First-principles data

Task: estimate the optB88-vdW//rev-vdW-DF2 result for Si<sub>2</sub>H<sub>6</sub>* dissociating into SiH<sub>3</sub>SiH<sub>2</sub>* and H* on Ru/Si-terminated RuSi (CsCl type) (110) precovered with 2.1 trimethylenemethane per square nanometre (0.97 nm² cell, tmm: trimethylenemethane) (remark: not checked against measurements; an adsorbate has partly split; it may split as it lands; a bond is so stretched that an adsorbate may be little more than its pieces).
Answer: ΔE of reaction with adsorbates at infinite separation -0.23 eV